DFT results

When a Mn atom occupying a Si lattice site in 4H-silicon carbide (4H polytype, quasi-cubic Si site, q = -1, spin moment 4 μB) is calculated with DFT-HSE06 (remark: its small supercell probably lowers the symmetry; rough, as its electronic state depends on the k-points), the distance between Mn and its nearest C neighbour is 2.01 Å, the spring constant for stretching between manganese and the closest carbon atom is 7.1 eV/Å², the 2nd to 3rd shortest Mn–C interatomic distance is 2.01 Å, the k_stretch(Mn–C) for the 2nd–3rd closest C atoms to Mn is 8.5 eV/Å², the Mn–C distance (4th nearest C atom) is 2.03 Å and the Mn–C stretching force constant for the 4th nearest C atom is 8.3 eV/Å².